Calculations on the Si_3≡Si• defect near the interface of SiO<sub>2</sub> on Si-strained Si<sub>0.75</sub>Ge<sub>0.25</sub>(001) (0.8 Å into the Si0.75Ge0.25 from interface 2, total charge -1, reaction: Si-H → H in one of that atom's back bonds) with r2SCAN + harmonic transition-state theory (remark: one path at one site in one model; a carrier stays in the bands, so the reacting atoms have another charge; only H's modes are counted; no tunnelling; the same calculation in HSE06 missed its lab check) yield a hydrogen/deuterium rate ratio of the forward reaction at 125 °C of 1.8, a hydrogen/deuterium rate ratio of the forward reaction at 400 °C of 1.6, a kinetic isotope effect on the reverse rate constant, k<sub>H</sub>/k<sub>D</sub>, at 125 °C of 1.5 and a kinetic isotope effect on the reverse rate constant, k<sub>H</sub>/k<sub>D</sub>, at 400 °C of 1.4.